DFT results

| formula | space group | theory | remark | result |
|---|---|---|---|---|
| Zn6Cu5Ni | Immm | r²SCAN | - | mean Bader basin volume (Ni) 12.6 Å³; mean Bader basin volume (Cu) 12.5 Å³; mean Bader basin volume (Zn) 12.0 Å³ |
| AlZn3Ca | I4mm | r²SCAN | - | interband ε2 (3 eV) 13; interband ε2 (5 eV) 4.5 |
| KMnHP3O10 | P-1 | r²SCAN+U | - | mean Bader basin volume (K) 21.6 Å³; mean Bader basin volume (Mn) 7.8 Å³; mean Bader basin volume (H) 1.1 Å³; mean Bader basin volume (P) 2.9 Å³; mean Bader basin volume (O) 16.5 Å³ |
| Ca4Rh7Sn6 | Im-3m | r²SCAN | - | bulk modulus 101 GPa |
| W4LaO12 | Im-3m | r²SCAN+U | - | unscreened plasma energy of free electrons 4.60 eV; lowest plasmon 2.24 eV; width of clear window above plasmon 1.69 eV; plasmonic quality −ε1/ε2 at 633 nm 4.3; sunlight absorbed by an opaque piece 35 %; daylight through a 10 nm film 96 % |
| Li4MgSeO6 | C2 | r²SCAN shifted to the HSE06 gap | - | refractive index at long wavelengths 1.77; electronic permittivity 3.12; refractive index at 589 nm 1.79; birefringence at long wavelengths 0.006; birefringence at 589 nm 0.007; Abbe number 48 |
| SnCl4·3H2O | P2_1/c | HSE06 | - | calculated least direct gap 4.87 eV; calculated band gap with spin-orbit coupling 4.86 eV; calculated least direct gap with spin-orbit coupling 4.86 eV |
| Ir2Sr | P6_3/mmc | r²SCAN | - | colour CIELAB (L*) 83; colour CIELAB (a*) 0.00; colour CIELAB (b*) 3; colour CIELAB (C*) 3 |
| Pd7Mg2Sb2 | Imm2 | r²SCAN | - | electrons per atom (filled shells, Pd 4d) 9.5; band centre from the Fermi level (filled shells, Pd 4d) -3.06 eV; electrons per atom (filled shells, Sb 5s) 1.6; band centre from the Fermi level (filled shells, Sb 5s) -10.41 eV; electrons per atom (filled shells, Sb 5p) 3.4; band centre from the Fermi level (filled shells, Sb 5p) -4.44 eV |
| Pd2CoTi | P4/mmm | r²SCAN | - | electrons per atom (filled shells, Ti 3d) 2.8; band centre from the Fermi level (filled shells, Ti 3d) -2.67 eV; electrons per atom (filled shells, Co 3d) 7.8; band centre from the Fermi level (filled shells, Co 3d) -2.18 eV; electrons per atom (filled shells, Pd 4d) 9.2; band centre from the Fermi level (filled shells, Pd 4d) -3.97 eV |
| ZnPd2IrSc4 | R-3m | r²SCAN | - | width of hyperbolic range 0.00 eV; mean interband ε2 from 800 to 2500 nm 31 |
| Ag2Cs3O4 | Cmcm | r²SCAN shifted to the HSE06 gap | - | refractive index at 589 nm (along a) 2.26; refractive index at 589 nm (along b) 1.94; refractive index at 589 nm (along c) 3.84 |
| K2TlUSe4 | P2/m | r²SCAN+rVV10 | - | electrons per atom (filled shells, K 3p) 6.0; band centre from the valence band top (filled shells, K 3p) -13.82 eV; electrons per atom (filled shells, Tl 6s) 1.9; band centre from the valence band top (filled shells, Tl 6s) -4.01 eV; electrons per atom (filled shells, Tl 6p) 1.1; electrons per atom (filled shells, U 6d) 2.6 |
| Sr2Sn3O8 | P63mc | r²SCAN shifted to the HSE06 gap | - | onset of direct absorption at 1 per μm 4.17 eV; calculated onset above band gap 0.52 eV; onset of direct absorption at 10 per μm 5.27 eV; direct absorption at 589 nm 0.00 per μm; efficiency of an ideal solar cell 0.5 μm thick by direct absorption 0.0 % |
| Ti3HfN | Pmn2_1 | r²SCAN | metallic, and in good metals electrons carry most of the heat | bulk over shear modulus 2.31; longitudinal sound speed 5.61 km/s; transverse sound speed 2.94 km/s; mean sound speed 3.29 km/s; Debye temperature 392 K; minimum lattice thermal conductivity 1.0 W/(m K) |
| GaSc3C | Pm-3m | r²SCAN | - | volume 17.8 Å³/atom |